Computed values

r2SCAN+rVV10 with independent particles and HSE06's gap, at 2000 nm run on AgCoS2 (R-3m), gap: HSE06, wavelength: 2000, thickness: 500 (remark: on HSE06's gap) finished: refractive index at 2000 nm = 3.19, birefringence at 2000 nm = 0.034